## CdNiF6 (space group R-3, No. 148)
r2SCAN+U results
bulk modulus B: 38 GPa

## Zn3In2F8 (space group R-3m, No. 166)
DFT (r2SCAN) results
bulk modulus B: 15 GPa

## Na5Tm4Si4O16F (space group I-4, No. 82)
r2SCAN+rVV10 results
bulk modulus B: 129 GPa

## Ga3AlN4 (space group Pm)
r2SCAN+rVV10 results
bulk modulus B: 204 GPa

## Li2B2S5 (space group C2/c, No. 15)
r2SCAN+rVV10 results
bulk modulus B: 61 GPa

## CaMgZn4 (space group F-43m, No. 216)
DFT (r2SCAN) results
bulk modulus B: 61 GPa

## Tb2Cr2C3 (space group C2/m, No. 12)
DFT (r2SCAN) results
bulk modulus B: 155 GPa

## Nb2Co3Si (space group P63/mmc, No. 194)
DFT (r2SCAN) results
bulk modulus B: 211 GPa